Computed values

wurtzite-stannite Cu<sub>2</sub>CdGeSe<sub>4</sub>, Va<sub>Cu</sub> by HSE06 hybrid DFT -> acceptor ionization energy (0/−) 0.05 eV, (0/−) charge transition level below the CBM 0.89 eV
Ca<sub>3</sub>B<sub>2</sub>N<sub>4</sub> (Pnnm, no. 58), Pm<sub>Ca</sub>, 2a position with (x, y, z) = (0, 0, 0) by r2SCAN with HSE06 band edges (remark: further charges may be stable; 4f levels left out) -> (+/0) charge transition level above the VBM 3.04 eV, donor ionization energy (+/0) 0.53 eV
c-Zr3N4 (I-43d), P on N's site by r2SCAN with HSE06 band edges -> (2+/0) charge transition level above the VBM 0.61 eV, (2+/0) charge transition level below the CBM 0.95 eV
alpha-quartz SiO2 (P3221), Mg on Si's site next to interstitial Na by PBE0 (remark: the host may rearrange around Mg_Si–Na_i(+2); the host may rearrange around Mg_Si–Na_i(+1)) -> (2+/+) charge transition level above the VBM 0.75 eV
ordered Hf<sub>0.5</sub>Zr<sub>0.5</sub>O<sub>2</sub> (Pc, no. 7), Sr<sub>Hf</sub>–Mg<sub>Hf</sub> pair, long-range-ordered alloy by HSE06 hybrid DFT (remark: the host may rearrange around Mg_Hf–Sr_Hf(-2)) -> (0/2−) charge transition level above the VBM 1.13 eV, (0/2−) charge transition level below the CBM 4.46 eV, (2−/4−) charge transition level above the VBM 2.01 eV, (2−/4−) charge transition level below the CBM 3.58 eV
CsOH·3H2O (P21/c), interstitial Li by HSE06 hybrid DFT (remark: further charges may be stable) -> (+/0) charge transition level above the VBM 6.39 eV, donor ionization energy (+/0) 0.12 eV
TaI2Cl2 (Immm), interstitial H by DD-RSH-CAM -> (+/0) charge transition level above the VBM 1.49 eV, donor ionization energy (+/0) 1.13 eV
LaGaOS<sub>2</sub> (Pbcm, no. 57), H<sub>i</sub> by HSE06 hybrid DFT -> (+/−) charge transition level above the VBM 2.05 eV, (+/−) charge transition level below the CBM 0.99 eV